Simulation summary

Q: What does GGA-PBEsol give for Co4HfZrSi4 in C2/m (-3% uniaxial strain along [100], other dimensions held)?
A: The density of states N(E) averaged over approximately EF ± 0.2 eV is 0.535 states/eV per atom, the E_strained − E_unstrained is 14.60 meV atom⁻¹ and the axial stress under uniaxial loading (tensile positive) is -11.76 GPa.

Task: estimate the r²SCAN result for Mg₂Ni₃Ga in R3̄m, no. 166 (uniaxial [11̄00] strain of +4.5%).
Answer: density of states N(E) averaged over approximately EF ± 0.2 eV 0.435 states/eV per atom

Task: estimate the GGA-PBEsol result for CuZnO₂ in P4̄m2, no. 115 (at 4 GPa).
Answer: density of states N(E) averaged over approximately EF ± 0.2 eV 0.862 states/eV per atom and mean carrier speed at the Fermi energy 1.715 10⁵ m/s

Task: estimate the TPSS result for TiNiSi₂ in P4/mmm, no. 123 (uniaxial [001] strain of +2%).
Answer: density of states N(E) averaged over approximately EF ± 0.2 eV 0.483 states/eV per atom

Q: What does GGA-PBEsol give for TaGeSi in I4mm, no. 107 (ε_biax = +1.5% in the (001) plane, all other strains zero)?
A: The density of states N(E) averaged over approximately EF ± 0.2 eV is 0.299 states/eV per atom and the mean carrier speed at the Fermi energy is 7.471 10⁵ m/s.

Q: What does TPSS give for TiRu in Pm3̄m, no. 221 (at the lattice parameters of TiCo)?
A: The density of states N(E) averaged over approximately EF ± 0.2 eV is 0.248 states/eV per atom and the mean carrier speed at the Fermi energy is 7.931 10⁵ m/s.

Q: What does rSCAN give for InS in Pm-3m?
A: The density of states N(E) averaged over approximately EF ± 0.2 eV is 0.236 states/eV per atom and the mean carrier speed at the Fermi energy is 11.21 10⁵ m/s.

Q: What does r²SCAN give for PbVH8 in Amm2 (remark: not the ground state)?
A: The density of states N(E) averaged over approximately EF ± 0.2 eV is 0.220 states/eV per atom, the spin polarization around the Fermi energy is 51.02 % and the highest spin magnetic moment among all atomic sites is 2.490 μ_B.

Task: estimate the GGA-PBEsol result for NbCr₂Si₆ in C222, no. 21.
Answer: density of states N(E) averaged over approximately EF ± 0.2 eV 0.436 states/eV per atom

Task: estimate the revTPSS result for W₃Ni₂ in P4/mmm, no. 123.
Answer: density of states N(E) averaged over approximately EF ± 0.2 eV 0.849 states/eV per atom

Q: What does vdW-DF-C09 give for 1T-PtSe2 in P-3m1?
A: The density of states N(E) averaged over approximately EF ± 0.2 eV is 0.243 states/eV per atom.

Q: What does r2SCAN+D3(BJ) give for TaWMoS₆ in P3m1, no. 156 (biaxial ε∥ = +1.5%, (0001) plane)?
A: The density of states N(E) averaged over approximately EF ± 0.2 eV is 0.261 states/eV per atom, the E_strained − E_unstrained is 7.464 meV atom⁻¹ and the ⟨σ∥⟩ (tension positive) is 4.216 GPa.

Q: What does r²SCAN give for ScFeBC in P4mm, no. 99?
A: The density of states N(E) averaged over approximately EF ± 0.2 eV is 0.440 states/eV per atom, the spin polarization around the Fermi energy is -40.53 % and the highest spin magnetic moment among all atomic sites is 1.842 μ_B.

Task: estimate the GGA-PBE result for Ta2WCN2 in Amm2.
Answer: density of states N(E) averaged over approximately EF ± 0.2 eV 0.141 states/eV per atom

Task: estimate the r²SCAN result for TaNb2C3 in I4/mmm (on the lattice of TaNb2N3).
Answer: density of states N(E) averaged over approximately EF ± 0.2 eV 0.271 states/eV per atom

Q: What does LDA give for La2ScFeO6 in P4/mmm?
A: The density of states N(E) averaged over approximately EF ± 0.2 eV is 0.361 states/eV per atom, the spin polarization around the Fermi energy is -78.60 % and the highest spin magnetic moment among all atomic sites is 2.009 μ_B.